HSE06@PBE run on α-LiAlO2 [R-3m], +1% biaxial strain in the (11-20) plane, other dimensions held finished: computed smallest direct gap = 8.572 eV
PET-OMAD-S (machine-learned potential) run on SSe2TeZn4 [Amm2] finished: volume = 22.9 Å³/atom
WC run on NiSi2Zr [P4/mmm] finished: lowest optical phonon at the zone centre (negative if imaginary) = -77.04 cm⁻¹
PET-MAD-S 1.6 (machine-learned potential) run on Ba3Sn2Te7 [I4/mmm] finished: energy of formation = -1.03 eV/atom
PBE+U run on CsGeMnO4 [Pna21] finished: energy of formation = -2.03 eV/atom
PET-OMAD-S (machine-learned potential) run on CN2Ti3 [Immm], -0.8% biaxial strain in the (001) plane finished: energy relative to the unstrained cell = 2.185 meV/atom, mean in-plane stress, positive in tension = -4.721 GPa
PBEsol run on zinc-blende gallium bismuthide, +1.6% uniaxial strain along [001] finished: lowest optical phonon at the zone centre (negative if imaginary) = 177.8 cm⁻¹
PBEsol run on Mg2SSe [P-4m2], -2% biaxial strain in the (001) plane finished: volume = 24.0 Å³/atom